Calculated properties

| crystal | space group | case | functional | result |
|---|---|---|---|---|
| La2Rh2PdSn3 | Amm2 | - | PET-MAD-S 1.6 (machine-learned potential) | lowest optical phonon at the zone centre (negative if imaginary) 38.42 cm⁻¹ |
| C$_{24}$H$_{22}$N$_2$O$_4$ | P$\bar{1}$, no. 2 | - | PET-OMat-S+D3(BJ) (machine-learned potential) | lowest optical phonon at the zone centre (negative if imaginary) 38.56 cm⁻¹ |
| CaZn2O3 | I-4m2 | - | MACE-MPA-0 (machine-learned potential) | lowest optical phonon at the zone centre (negative if imaginary) 111.4 cm⁻¹ |
| Nb4InSnC2 | P-6m2 | - | PET-OMAD-S (machine-learned potential) | lowest optical phonon at the zone centre (negative if imaginary) 68.88 cm⁻¹ |
| C$_{20}$H$_8$S$_2$ | P2$_1$/c, no. 14 | external pressure of 4.5 GPa | PET-OMAD-S+D3(BJ) (machine-learned potential) | lowest optical phonon at the zone centre (negative if imaginary) 66.13 cm⁻¹ |
| CoSn$_8$ | P$\bar{6}$2m, no. 189 | - | PET-OMat-S (machine-learned potential) | lowest optical phonon at the zone centre (negative if imaginary) 39.12 cm⁻¹ |
| LiAgPbN$_2$ | P$\bar{4}$m2, no. 115 | - | DFT (PBEsol) | lowest optical phonon at the zone centre (negative if imaginary) 25.48 cm⁻¹ |
| Fe4Ag3Pt2 | Imm2 | - | EAM (force field) | lowest optical phonon at the zone centre (negative if imaginary) 68.21 cm⁻¹ |
| La$_3$Ni$_2$ | I4/mmm, no. 139 | - | SevenNet-l3i5 (machine-learned potential) | lowest optical phonon at the zone centre (negative if imaginary) -26.14 cm⁻¹ |
| Pt$_5$Si$_3$ | Pbam, no. 55 | - | PET-OMAD-S (machine-learned potential) | lowest optical phonon at the zone centre (negative if imaginary) -29.14 cm⁻¹ |
| C$_4$H$_{12}$I$_4$N$_2$ | P$\bar{1}$, no. 2 | - | DFT (r2SCAN) | lowest optical phonon at the zone centre (negative if imaginary) 35.18 cm⁻¹ |
| KYbSe$_2$ (potassium ytterbium diselenide) | P6$_3$/mmc, no. 194 | - | DFT (PBEsol) | lowest optical phonon at the zone centre (negative if imaginary) 31.84 cm⁻¹; mean electronic relative permittivity 5.706; long-wavelength refractive index (mean over directions) 2.389; birefringence (extraordinary less ordinary index) -0.335 |
| In$_4$BSb$_2$As$_3$ | R3m, no. 160 | - | PET-OMAD-S (machine-learned potential) | lowest optical phonon at the zone centre (negative if imaginary) 27.37 cm⁻¹ |
| Co3Ru2Cu2 | C2/m | - | MACE-MPA-0 (machine-learned potential) | lowest optical phonon at the zone centre (negative if imaginary) 92.27 cm⁻¹ |
| Fe$_2$Co$_3$Al | C2/m, no. 12 | - | PET-OMat-S (machine-learned potential) | lowest optical phonon at the zone centre (negative if imaginary) 133.6 cm⁻¹ |
| C7H3IN4 | P21 | at 4.5 GPa | rVV10 | lowest optical phonon at the zone centre (negative if imaginary) 42.46 cm⁻¹ |